1. TaVRe2 in Fm-3m, no. 225: r2SCAN shear modulus G 148 GPa, Young's modulus of elasticity 381 GPa
2. Sc4Pd in I4/mmm, no. 139: r2SCAN+rVV10 shear modulus G 39 GPa, Young's modulus of elasticity 100 GPa
3. W2Re2C in P-3m1: r2SCAN shear modulus G 150 GPa, Young's modulus of elasticity 394 GPa
4. Be12BC5 in P-3m1, no. 164: r2SCAN shear modulus G 215 GPa, Young's modulus of elasticity 472 GPa
5. Y2AsTe in R-3m, no. 166: r2SCAN+rVV10 shear modulus G 47 GPa, Young's modulus of elasticity 118 GPa
6. Pt2Te3 in R-3m: r2SCAN+rVV10 shear modulus G 37 GPa, Young's modulus of elasticity 93 GPa
7. IrZn2 in I4/mmm: r2SCAN+rVV10 shear modulus G 73 GPa, Young's modulus of elasticity 193 GPa
8. KCu3AuTe2 in P4/nmm, no. 129: r2SCAN shear modulus G 15 GPa, Young's modulus of elasticity 40 GPa
9. Mg8Cu2AgIn3 in P4/mmm, no. 123: r2SCAN shear modulus G 24 GPa, Young's modulus of elasticity 64 GPa
10. ordered CsSn0.5Ge0.5 in I-4c2, no. 120: r2SCAN shear modulus G 7 GPa, Young's modulus of elasticity 17 GPa
11. MgNi2O4 in P4_122, no. 91: r2SCAN+U shear modulus G 68 GPa, Young's modulus of elasticity 181 GPa
12. Ca4ZnGa3 in Pmm2, no. 25: r2SCAN shear modulus G 23 GPa, Young's modulus of elasticity 58 GPa
13. Y3Th6N8 in P-31m, no. 162: r2SCAN shear modulus G 86 GPa, Young's modulus of elasticity 216 GPa
14. SnSb2Te4 in P6_3mc, no. 186: r2SCAN+rVV10 shear modulus G 19 GPa, Young's modulus of elasticity 49 GPa
15. full-Heusler Fe2MnSi: r2SCAN shear modulus G 138 GPa, Young's modulus of elasticity 344 GPa
16. TiMoC2 in P2_1/c, no. 14: r2SCAN shear modulus G 199 GPa, Young's modulus of elasticity 487 GPa
17. Ir6Sn5Bi in P-62m, no. 189: r2SCAN shear modulus G 62 GPa, Young's modulus of elasticity 166 GPa
18. cubic perovskite SrNbO3 in Pm-3m, no. 221: r2SCAN shear modulus G 90 GPa, Young's modulus of elasticity 233 GPa
19. ordered AlTiTa0.625Nb0.375O6 in Cm, no. 8: r2SCAN shear modulus G 115 GPa, Young's modulus of elasticity 293 GPa
20. Mg2BeTeSe2 in P3m1: r2SCAN+rVV10 shear modulus G 21 GPa, Young's modulus of elasticity 57 GPa
21. Ge19S22 in Amm2, no. 38: r2SCAN+D4 shear modulus G 16 GPa, Young's modulus of elasticity 40 GPa
22. NiP3 in Im-3: r2SCAN shear modulus G 85 GPa, Young's modulus of elasticity 209 GPa
23. MgHf2CoNi2Sb3 in P3m1, no. 156: r2SCAN shear modulus G 77 GPa, Young's modulus of elasticity 192 GPa
24. BaMgAs2 in Imm2, no. 44: r2SCAN shear modulus G 29 GPa, Young's modulus of elasticity 71 GPa